Simulation summary

formula & system & functional & internuclear distance of the fluorine-molybdenum bond [Å] & F–Ti bond length to the surface [Å] & height above the topmost non-hydrogen atom of the adsorbate-free surface [Å] \\
\hline
bare, unpassivated (100) TiN & F atom (bonded to Mo, and to Ti of the surface; one of 4 alike) of intact adsorbed MoF6, at a coverage of 0.86/nm² & r²SCAN+rVV10 & 2.06 & 2.01 & 2.0 \\